* Fe₂La₂GeSi (P4mm), Sn substitutional on Si (Sn(Si)), 1 in every 4 substituted: r²SCAN mean density of states in a window of roughly ±0.4 eV centred on EF 0.832 states/eV per atom
* NbTi₂CrN₄ (P2/m): HLE17 (remark: doubtful) mean density of states in a window of roughly ±0.4 eV centred on EF 0.610 states/eV per atom, spin polarization around the Fermi energy 23.43 %, largest atomic spin magnetic moment 3.030 μB
* La3HfSb5 (P63/mcm): mTASK mean density of states in a window of roughly ±0.4 eV centred on EF 0.251 states/eV per atom
* Y21Se12Cl2 (P-1), middle pair: r²SCAN mean density of states in a window of roughly ±0.4 eV centred on EF 0.673 states/eV per atom, pair interaction energy (negative = attractive) 0.084 eV
* V5S8 (C2/m), Cu substituting for S (site 2 of 3), 1 in 16: PBEsol (remark: doubtful: the moment doesn't fit the electron count, so bands are partly filled on this k-mesh) mean density of states in a window of roughly ±0.4 eV centred on EF 0.641 states/eV per atom, spin polarization around the Fermi energy 14.16 %, total magnetic moment per cell 2.443 μB, largest atomic spin magnetic moment 1.311 μB
* Sr4Pt2Cd6Al7Ga (I-42m): HSE06 (remark: doubtful) mean density of states in a window of roughly ±0.4 eV centred on EF 0.359 states/eV per atom
* MoTiW₂Te₈ (P1): r²SCAN+rVV10 mean density of states in a window of roughly ±0.4 eV centred on EF 0.428 states/eV per atom
* LaYS2 (R-3m), neutral La vacancy, 28-atom cell: PBEsol mean density of states in a window of roughly ±0.4 eV centred on EF 0.419 states/eV per atom
* MnFeAu4Zn2 (P4/mmm): LDA mean density of states in a window of roughly ±0.4 eV centred on EF 0.614 states/eV per atom, spin polarization around the Fermi energy -52.32 %, largest atomic spin magnetic moment 3.554 μB, orbital magnetic moment μL of the most magnetic species -0.012 μB
* Hf3SSeTe4 (P3m1): HSE06+D3(BJ) mean density of states in a window of roughly ±0.4 eV centred on EF 0.098 states/eV per atom
* Co₇Fe₅ (P3m1): PBEsol (remark: doubtful) mean density of states in a window of roughly ±0.4 eV centred on EF 1.391 states/eV per atom, spin polarization around the Fermi energy -9.30 %, largest atomic spin magnetic moment 2.116 μB
* LaMg₂Si₂ (I4/mmm), neutral Mg vacancy (V(Mg)), 25-atom supercell: r²SCAN mean density of states in a window of roughly ±0.4 eV centred on EF 0.459 states/eV per atom